Computed values

HSE06-D3(BJ)//r2SCAN+rVV10 with a CCSD(T) cluster correction predicts that the reaction O-GeI3* + H → O-GeI2* + HI (ligand's removal by a hydrogen atom; following O-H* + GeI4 → O-GeI3* + HI; the grafted Ge is bonded to one O of the surface) on α-cristobalite SiO2(101) with 4.9 single silanols per nm² (1.63 nm² cell) (remark: not checked against measurements; no saddle was found) has an overall barrier for reaction and desorption, taken as the largest uphill energy difference from any earlier to any later state of 0.41 eV.
HSE06-D3(BJ)//r2SCAN+rVV10 predicts that the reaction O-H* + Ge(OMe)4 → O-Ge(OMe)3* + MeOH (first ligand exchange) on (0001) surface of α-Al2O3, hydroxylated with 15.3 bridging OH per nm² (1.37 nm² supercell) (remark: r2SCAN+rVV10 missed its lab check on barriers; a higher saddle may lie on the way; no saddle was found) has an overall barrier for reaction and desorption, taken as the largest uphill energy difference from any earlier to any later state of 0.71 eV.
RPBE//r2SCAN+rVV10 predicts that the etch step *RuF2 + *F → RuF3(g) (the Ru is an adatom, and takes F from the terrace) on Ru(10-10) with 4.4×10¹⁴ F/cm² on its terrace (0.92 nm² surface cell) (remark: not checked against measurements; its electronic state is in doubt; r2SCAN+rVV10's magnetism here may be an artefact; the open-shell product is less sure) has an effective barrier including desorption, defined as the largest rise from any state to a later state of 3.29 eV.